First-principles data

PBEsol on HSE06 geometries predicts that an Al–W defect pair (AlHf–WHf) in ordered Hf$_{0.5}$Zr$_{0.5}$O$_2$ [Pc] (polar orthorhombic phase, Hf and Zr in alternate (001) planes, charge -1, spin 1, about C1 symmetry, nucleus: Zr with 7 O at 2.09 to 2.29 Å, 3.38 Å from the atom with the most spin) has a net spin on the atom (in its Voronoi cell) of 0.013 electrons.

DD-PBE0 on HSE06 geometries gives a Mg–Sn defect pair (MgIn–SnIn) in bixbyite indium(III) oxide [Ia-3] (charge +1, spin 1/2, on the In site with 6 O at a mean 2.18 Å and the In site with 6 O at a mean 2.19 Å, about C1 symmetry, nucleus: Sn with 6 O at 2.06 to 2.10 Å, part of the defect, 5.13 Å from the atom with the most spin) a net spin on the atom (in its Voronoi cell) of 0.000 electrons.

PBEsol on HSE06 geometries predicts that Hf-site vanadium in monoclinic hafnia (charge -1, spin 1, about C1 symmetry, nucleus: Hf with 7 O at 2.04 to 2.25 Å, 3.4 Å from the atom with the most spin) has a net spin on the atom (in its Voronoi cell) of 0.002 electrons.

DD-PBE0 on HSE06 geometries gives Be in an interstitial position ($\mathrm{Be_{i}}$) in silicon (charge +1, spin 1/2, about D3d symmetry, nucleus: Si with 4 Si at 2.35 to 2.36 Å, 3.56 Å from the atom with the most spin, mean of 2 alike) a net spin on the atom (in its Voronoi cell) of 0.012 electrons.

DD-PBE0 on HSE06 geometries predicts that Ag in an interstitial position ($\mathrm{Ag_{i}}$) in 4H-silicon carbide (4H polytype, charge 0, spin 1/2, about Cs symmetry, nucleus: Si with 3 C at 1.79 to 1.96 Å, 1 Ag at 2.15 Å and 3 Si at 2.44 to 2.55 Å, with the most spin) (remark: this charge is never the stable one) has a net spin on the atom (in its Voronoi cell) of 0.316 electrons.

DD-PBE0 on HSE06 geometries gives Zr-site Ni (NiZr) in monoclinic zirconium dioxide [P2$_1$/c] (charge +1, spin 1/2, about C1 symmetry, nucleus: Zr with 7 O at 2.04 to 2.42 Å, 2.42 Å from the atom with the most spin) (remark: a lower, rearranged state exists) a net spin on the atom (in its Voronoi cell) of -0.009 electrons.

PBEsol on HSE06 geometries gives Os on Si's site in β-Si3N4 [P63/m] (charge +1, spin 1/2, about Cs symmetry, nucleus: Os with 4 N at 1.84 to 1.96 Å, part of the defect and with the most spin) a net spin on the atom (in its Voronoi cell) of 0.508 electrons.

HSE06 predicts that Be on Ga's site next to Sn on Ga's site in beta-Ga2O3 [C2/m] (charge +1, spin 1/2, on the Ga site with 4 O at a mean 1.84 Å and the Ga site with 6 O at a mean 2.00 Å, about Cs symmetry, nucleus: Sn with 6 O at 2.02 to 2.09 Å, part of the defect, 3.58 Å from the atom with the most spin) has a net spin on the atom (in its Voronoi cell) of 0.000 electrons.

DD-PBE0 on HSE06 geometries predicts that interstitial Mn in diamond-cubic Ge [Fd-3m] (at the measured lattice, charge +2, spin 5/2, about Td symmetry, nucleus: Ge with 4 Ge at 2.45 to 2.53 Å and 1 Mn at 2.88 Å, 2.88 Å from the atom with the most spin, mean of 6 alike) has a net spin on the atom (in its Voronoi cell) of 0.036 electrons.

DD-PBE0 on HSE06 geometries predicts that interstitial W in zinc-blende GaAs [F-43m] (charge +3, spin 3/2, about Td symmetry, nucleus: Ga with 4 As at 2.43 to 2.51 Å, 4.73 Å from the atom with the most spin, mean of 12 alike) has a net spin on the atom (in its Voronoi cell) of 0.006 electrons.

HSE06 predicts that Ag on Si's site in zinc-blende SiGe [F-43m] (an ordered alloy, charge 0, spin 1/2, about Cs symmetry, nucleus: Si with 4 Ge at 2.36 to 2.40 Å, 4.78 Å from the atom with the most spin) (remark: not the lowest state that a search found; not HSE06's ground state; may be spin-contaminated; sensitive to the k-mesh) has a net spin on the atom (in its Voronoi cell) of -0.016 electrons, a net s spin on the atom (in its PAW sphere) of -0.002 electrons, a net p spin on the atom (in its PAW sphere) of -0.009 electrons and a net d spin on the atom (in its PAW sphere) of 0.001 electrons.

HSE06 gives W in an interstitial position ($\mathrm{W_{i}}$) in gallium nitride (charge +2, spin 1, about Cs symmetry, nucleus: Ga with 4 N at 1.91 to 2.00 Å, 2.86 Å from the atom with the most spin) a net spin on the atom (in its Voronoi cell) of 0.016 electrons, a net s spin on the atom (in its PAW sphere) of 0.005 electrons, a net p spin on the atom (in its PAW sphere) of 0.003 electrons and a net d spin on the atom (in its PAW sphere) of 0.006 electrons.

r2SCAN on HSE06 geometries gives Os on Al's site in α-Al2O3 [R-3c] (charge +2, spin 3/2, about C3 symmetry, nucleus: O with 3 Al at 1.92 to 2.11 Å and 1 Os at 1.96 Å, 1.96 Å from the atom with the most spin, mean of 3 alike) a net spin on the atom (in its Voronoi cell) of 0.099 electrons.

r2SCAN on HSE06 geometries predicts that Tc on Si's site in alpha-quartz SiO2 [P3221] (charge +1, spin 1, about C2 symmetry, nucleus: Si with 4 O at 1.59 to 1.66 Å, 3.23 Å from the atom with the most spin, mean of 2 alike) has a net spin on the atom (in its Voronoi cell) of 0.008 electrons.

r2SCAN on HSE06 geometries predicts that an Al–Zn defect pair (AlSn–ZnSn) in rutile tin dioxide [P4$_2$/mnm] (charge -2, spin 1/2, about Cs symmetry, nucleus: Sn with 6 O at 1.99 to 2.15 Å, 2.15 Å from the atom with the most spin) has a net spin on the atom (in its Voronoi cell) of -0.007 electrons.

DD-PBE0 on HSE06 geometries gives an O–Zr defect pair (ON–ZrAl) in aluminum nitride (charge -1, spin 1/2, about Cs symmetry, nucleus: Al with 4 N at 1.87 to 1.89 Å, 2.95 Å from the atom with the most spin, mean of 2 alike) a net spin on the atom (in its Voronoi cell) of 0.030 electrons.